MnCu$_2$GeTe$_2$S$_2$ (C2, no. 5) was studied in r2SCAN shifted to the HSE06 gap, where its theoretical onset–gap separation (E$_{onset}$ − E$_{gap}$) equals 0.03 eV, its direct absorption edge (α = 10 μm⁻¹) equals 1.72 eV, its optical absorption coefficient for vertical transitions at a wavelength of 589 nm equals 18 per μm and its ideal PCE at 0.5 μm absorber thickness (direct transitions only) equals 32.1 %.
ordered Zr$_{0.5}$Ti$_{2.5}$Ru$_2$ (P4/mmm, no. 123) was studied in r2SCAN, where its Drude plasma energy ħΩ_p equals 3.37 eV, its Fermi velocity v$_F$ (rms) equals 4.11 ×10⁵ m/s, its ρλ equals 19.4 ×10⁻¹⁶ Ω m², its min. plasma freq. equals 2.40 eV, its ω$_p$,max equals 3.77 eV and its best-axis ρλ equals 15.7 ×10⁻¹⁶ Ω m².
C$_{10}$H$_8$N$_2$S (P$\bar{1}$, no. 2) was studied in r2SCAN+rVV10, where its m$_e$* equals 3.40 mₑ.
SnAg$_5$Sc$_6$ (Immm, no. 71) was studied in r2SCAN, where its average Bader volume of Sc equals 12.2 Å3, its average Bader volume of Ag equals 27.7 Å3 and its average Bader volume of Sn equals 32.6 Å3.